Computed values

N6TaY3Zr2 in C2/m / r2SCAN / elastic constant C44 172 GPa / elastic constant C55 171 GPa / elastic constant C66 157 GPa / elastic constant C15 -21.8 GPa / elastic constant C25 22.1 GPa / elastic constant C35 0.5 GPa
Cd2PbSb2 in P-3m1 / r2SCAN+rVV10 / cell volume per atom 29.1 Å^3/atom
I8PaRb2Tl in P-1 / r2SCAN+rVV10 / calculated lowest direct energy gap with spin–orbit effects 0.70 eV
ordered ZrGe0.5Si0.5 in P2_1/m / r2SCAN / CIE 1976 lightness 74 / CIELAB a* 3 / color parameter b* 3 / CIE 1976 a,b chroma 4
F6K2NiSr in Pmmn / r2SCAN+U / mean atoms-in-molecules (AIM) charge on K 0.90 e / mean atoms-in-molecules (AIM) charge on Sr 1.69 e / mean atoms-in-molecules (AIM) charge on Ni 1.49 e / mean atoms-in-molecules (AIM) charge on F -0.83 e
AuMg2Ni in P4/mmm / r2SCAN (remark: metallic, and in good metals electrons carry most of the heat) / ratio of bulk to shear moduli (K/G) 2.45 / vl 4.20 km s⁻¹ / transverse acoustic velocity 2.16 km s⁻¹ / average speed of sound 2.42 km s⁻¹ / T_Debye 288 K / glass limit of κ_lat 0.76 W/m·K
Ag3AlBi3S8 in R-3m / r2SCAN / worst-axis ρ0λ 40.0 ×10⁻¹⁶ Ω m²
Sc4IrAu3 in P4/mmm / r2SCAN / ε2^inter(3 eV) 6.4 / ε2^inter(5 eV) 9.4
C24H20BCs in I-42m / r2SCAN+rVV10 / electron density-of-states effective mass 4.2 m_0 / Nc at 300 K 2.2e+20 per cm³ / E_CB2 − E_CB1 0.11 eV / hole eff. mass 24 m_0 / mdh* 20 m_0 / hole effective density of states (Nv) at 300 K 2.2e+21 per cm³
AlGeO5Y in C2/c / r2SCAN / cell volume per atom 11.2 Å^3/atom
Cu2DyLuO2Se2 in P4mm / r2SCAN / in-plane electron effective mass m*ab 0.22 m_0 / me* along c 0.38 m_0
Fe5Ni2Pt in I4/mmm / r2SCAN / worst-axis ρ0λ 12.9 ×10⁻¹⁶ Ω m² / transport spin polarization Pt 54 %
Hf3Zr3NiBi2 in P-62m / r2SCAN / cell volume per atom 21.7 Å^3/atom
Er6GaNi2 in Immm / r2SCAN / Er-5d N(EF) per eV per Er atom 0.81 / Ni-3d N(EF) per eV per Ni atom 0.36 / Ga-4s N(EF) per eV per Ga atom 0.031 / Ga-4p N(EF) per eV per Ga atom 0.28
NaO3RbSn in C2/c / r2SCAN shifted to the HSE06 gap / direct absorption onset at α = 1 μm⁻¹ 3.91 eV / calculated optical absorption onset relative to Eg 0.16 eV / direct absorption onset at α = 10 μm⁻¹ 4.90 eV / 589 nm absorption coefficient due to k-conserving transitions 0.00 per μm / photovoltaic efficiency limit of a 0.5 μm film from direct optical transitions 0.2 %
Ga2GeLa2 in C2/m / r2SCAN / R at λ = 450 nm 47 % / R at λ = 550 nm 47 % / R at λ = 633 nm 49 % / R at λ = 650 nm 50 %